Simulation summary

We ran transition-state theory on ωB97M-V//r²SCAN+rVV10 on the reaction O-Ru(C5H5)* + N2H4 → O-Ru(NHNH2)* + CpH (co-reactant's ligand exchange; following O-H* + RuCp2 → O-Ru(C5H5)* + CpH; the grafted Ru is bonded to one O and one OH of the surface) on α-cristobalite SiO₂(101) surface with a single-silanol density of 4.9 nm⁻² (1.63 nm² supercell) (remark: r2SCAN+rVV10 missed its lab check on barriers; a spin crossing wasn't calculated; the products lie above the transition state) and found that its log10(rate/s⁻¹) per free site from the gas at 1 Torr, 300 °C is -0.1, its log10(rate/s⁻¹) per free site from the gas at 1 Torr, 400 °C is 0.2, its log10[k(100 °C)/s⁻¹], starting from the adsorbed state is -7.4, its log10[k(200 °C)/s⁻¹], starting from the adsorbed state is -3.0, its log10[k(300 °C)/s⁻¹], starting from the adsorbed state is -0.1 and its log10[k(400 °C)/s⁻¹], starting from the adsorbed state is 2.0.

We ran transition-state theory on RPBE//r²SCAN+rVV10 on the reaction SiH4(g) + Cl* → H* + SiH3Cl(g) (exchange with a surface group; the two bonds swap partners) at a surface Si atom on Cl-covered Si(111) (1.15 nm² cell) (remark: not checked against measurements) and found that its log10(rate/s⁻¹) per free site from the gas at 1 Torr, 400 °C is -17.9, its log10(rate/s⁻¹) per free site from the gas at 1 Torr, 600 °C is -13.2, its log10(rate/s⁻¹) per free site from the gas at 1 Torr, 800 °C is -10.2 and its log10(rate/s⁻¹) per free site from the gas at 1 Torr, 1000 °C is -8.2.